Formula & Symmetry & Method & Result \\
\hline
Heusler LiRh$_{2}$Si & - & DFT (r2SCAN) & interband contribution to ε$_{2}$ at 0.5 eV 17; interband contribution to ε$_{2}$ at 0.75 eV 12; interband contribution to ε$_{2}$ at 1 eV 13; interband contribution to ε$_{2}$ at 1.25 eV 12; interband contribution to ε$_{2}$ at 1.5 eV 12; interband contribution to ε$_{2}$ at 2 eV 15 \\
BaIn$_{9}$Pd$_{2}$ & P6/mmm, hexagonal & DFT (r2SCAN) & interband contribution to ε$_{2}$ at 0.5 eV 82; interband contribution to ε$_{2}$ at 0.75 eV 69; interband contribution to ε$_{2}$ at 1 eV 71; interband contribution to ε$_{2}$ at 1.25 eV 61; interband contribution to ε$_{2}$ at 1.5 eV 45; interband contribution to ε$_{2}$ at 2 eV 23 \\
ZnInSb2 & I-42d & r2SCAN+rVV10 & interband contribution to ε$_{2}$ at 0.5 eV 6.5; interband contribution to ε$_{2}$ at 0.75 eV 6.0; interband contribution to ε$_{2}$ at 1 eV 9.2; interband contribution to ε$_{2}$ at 1.25 eV 8.6; interband contribution to ε$_{2}$ at 1.5 eV 5.2; interband contribution to ε$_{2}$ at 2 eV 2.2 \\
S$_{3}$SiTe$_{3}$Y$_{8}$ & R$\bar{3}$m, rhombohedral & r2SCAN+rVV10 & interband contribution to ε$_{2}$ at 0.5 eV 46; interband contribution to ε$_{2}$ at 0.75 eV 24; interband contribution to ε$_{2}$ at 1 eV 16; interband contribution to ε$_{2}$ at 1.25 eV 12; interband contribution to ε$_{2}$ at 1.5 eV 8.4; interband contribution to ε$_{2}$ at 2 eV 10 \\
CrMn$_{4}$Nb & F$\bar{4}$3m, cubic & DFT (r2SCAN) & interband contribution to ε$_{2}$ at 3 eV 20; interband contribution to ε$_{2}$ at 5 eV 9.8 \\
CaTl$_{3}$ & Pm$\bar{3}$m, cubic & DFT (r2SCAN) & interband contribution to ε$_{2}$ at 0.5 eV 131; interband contribution to ε$_{2}$ at 0.75 eV 54; interband contribution to ε$_{2}$ at 1 eV 34; interband contribution to ε$_{2}$ at 1.25 eV 25; interband contribution to ε$_{2}$ at 1.5 eV 16; interband contribution to ε$_{2}$ at 2 eV 6.4 \\
Ba$_{2}$CuRh$_{2}$ & Immm, orthorhombic & DFT (r2SCAN) & interband contribution to ε$_{2}$ at 3 eV 16; interband contribution to ε$_{2}$ at 5 eV 5.1 \\
TiZn$_{7}$ & R$\bar{3}$m, rhombohedral & DFT (r2SCAN) & interband contribution to ε$_{2}$ at 3 eV 31; interband contribution to ε$_{2}$ at 5 eV 4.4 \\
Nb$_{6}$PtSb & Pm$\bar{3}$, cubic & DFT (r2SCAN) & interband contribution to ε$_{2}$ at 0.5 eV 93; interband contribution to ε$_{2}$ at 0.75 eV 57; interband contribution to ε$_{2}$ at 1 eV 48; interband contribution to ε$_{2}$ at 1.25 eV 56; interband contribution to ε$_{2}$ at 1.5 eV 53; interband contribution to ε$_{2}$ at 2 eV 34 \\
BFe$_{2}$Si$_{2}$Y & P4/mmm, tetragonal & DFT (r2SCAN) & interband contribution to ε$_{2}$ at 0.5 eV 30; interband contribution to ε$_{2}$ at 0.75 eV 28; interband contribution to ε$_{2}$ at 1 eV 24; interband contribution to ε$_{2}$ at 1.25 eV 25; interband contribution to ε$_{2}$ at 1.5 eV 22; interband contribution to ε$_{2}$ at 2 eV 16 \\
B$_{2}$Co$_{3}$Tb & P6/mmm, hexagonal & DFT (r2SCAN) & interband contribution to ε$_{2}$ at 3 eV 12; interband contribution to ε$_{2}$ at 5 eV 9.5 \\
VRh6Ge & P4/mmm & DFT (r2SCAN) & interband contribution to ε$_{2}$ at 3 eV 20; interband contribution to ε$_{2}$ at 5 eV 6.8 \\
AsRhY & Pnma, orthorhombic & DFT (r2SCAN) & interband contribution to ε$_{2}$ at 0.5 eV 33; interband contribution to ε$_{2}$ at 0.75 eV 17; interband contribution to ε$_{2}$ at 1 eV 14; interband contribution to ε$_{2}$ at 1.25 eV 13; interband contribution to ε$_{2}$ at 1.5 eV 18; interband contribution to ε$_{2}$ at 2 eV 14 \\
V$_{4}$W & R$\bar{3}$m, rhombohedral & DFT (r2SCAN) & interband contribution to ε$_{2}$ at 0.5 eV 117; interband contribution to ε$_{2}$ at 0.75 eV 33; interband contribution to ε$_{2}$ at 1 eV 19; interband contribution to ε$_{2}$ at 1.25 eV 18; interband contribution to ε$_{2}$ at 1.5 eV 20; interband contribution to ε$_{2}$ at 2 eV 23 \\
InMgSn$_{4}$ & P2$_{1}$/c, monoclinic & DFT (r2SCAN) & interband contribution to ε$_{2}$ at 0.5 eV 210; interband contribution to ε$_{2}$ at 0.75 eV 105; interband contribution to ε$_{2}$ at 1 eV 73; interband contribution to ε$_{2}$ at 1.25 eV 57; interband contribution to ε$_{2}$ at 1.5 eV 41; interband contribution to ε$_{2}$ at 2 eV 23 \\
GaZn & Cmcm, orthorhombic & DFT (r2SCAN) & interband contribution to ε$_{2}$ at 3 eV 11; interband contribution to ε$_{2}$ at 5 eV 1.7 \\
CoLa$_{2}$MgSb & P4/mmm, tetragonal & r2SCAN+rVV10 & interband contribution to ε$_{2}$ at 0.5 eV 24; interband contribution to ε$_{2}$ at 0.75 eV 36; interband contribution to ε$_{2}$ at 1 eV 25; interband contribution to ε$_{2}$ at 1.25 eV 24; interband contribution to ε$_{2}$ at 1.5 eV 17; interband contribution to ε$_{2}$ at 2 eV 13 \\
BaIr6In12 & R-3m & DFT (r2SCAN) & interband contribution to ε$_{2}$ at 3 eV 11; interband contribution to ε$_{2}$ at 5 eV 8.0 \\
Ir$_{5}$Ru$_{4}$ & I4/mmm, tetragonal & DFT (r2SCAN) & interband contribution to ε$_{2}$ at 3 eV 21; interband contribution to ε$_{2}$ at 5 eV 5.4 \\
rock-salt ErP & - & DFT (r2SCAN) & interband contribution to ε$_{2}$ at 3 eV 8.8; interband contribution to ε$_{2}$ at 5 eV 8.9 \\
ErV2Ga4 & I4/mmm & DFT (r2SCAN) & interband contribution to ε$_{2}$ at 0.5 eV 19; interband contribution to ε$_{2}$ at 0.75 eV 31; interband contribution to ε$_{2}$ at 1 eV 22; interband contribution to ε$_{2}$ at 1.25 eV 20; interband contribution to ε$_{2}$ at 1.5 eV 25; interband contribution to ε$_{2}$ at 2 eV 24 \\
Ba4SrIn5Sn & P-6m2 & DFT (r2SCAN) & interband contribution to ε$_{2}$ at 0.5 eV 19; interband contribution to ε$_{2}$ at 0.75 eV 18; interband contribution to ε$_{2}$ at 1 eV 33; interband contribution to ε$_{2}$ at 1.25 eV 32; interband contribution to ε$_{2}$ at 1.5 eV 24; interband contribution to ε$_{2}$ at 2 eV 21 \\
MgHf4In5 & P4/mmm & DFT (r2SCAN) & interband contribution to ε$_{2}$ at 3 eV 19; interband contribution to ε$_{2}$ at 5 eV 9.0 \\
BaIn$_{2}$Pt$_{2}$ & I4/mmm, tetragonal & DFT (r2SCAN) & interband contribution to ε$_{2}$ at 3 eV 9.6; interband contribution to ε$_{2}$ at 5 eV 4.8 \\